| crystal | theory | remark | result |
|---|---|---|---|
| monoclinic Al2O3(100) covered by tetragonal YSi2(001) | r²SCAN+rVV10 | - | shortest film–substrate distance 2.79 Å; interface dipole barrier 0.504 eV |
| orthorhombic Sr2In2O5(100) covered by hexagonal CuScO2(11-22) | r²SCAN+rVV10 | - | shortest film–substrate distance 1.78 Å |
| hexagonal Co(0001) covered by cubic LaS(100) | r²SCAN+rVV10 | - | separation work 1.97 J/m2; shortest film–substrate distance 2.51 Å; work function difference (LaS minus Co) -3.06 eV |
| P-6m2 TaN(10-10) on Cmcm FeAl6(001) | r²SCAN+rVV10 | - | separation work 1.99 J/m2; shortest film–substrate distance 1.81 Å; work function difference (TaN minus FeAl6) 0.949 eV |
| Fm-3m HfB12(111) on P63mc BeO(10-10) | r²SCAN+rVV10 | this method failed a lab check: work of separation | separation work 1.59 J/m2 |
| vertical ZrSSe/WSe2 heterostructure of monolayers | r²SCAN+rVV10 with HSE06 band edges | this method failed a lab check: barrier for holes | valence-band edge of WSe2 above that of ZrSSe 1.02 eV |
| rhombohedral MoS2(0001) covered by 3C-Ag(111) | r²SCAN+rVV10 | this method failed a lab check: work of separation | separation work 0.730 J/m2 |
| trigonal GaAsO4(01-12) covered by tetragonal NiSi3P4(102) | r²SCAN+rVV10 | - | separation work 1.26 J/m2; shortest film–substrate distance 1.67 Å; interface dipole barrier -1.00 eV |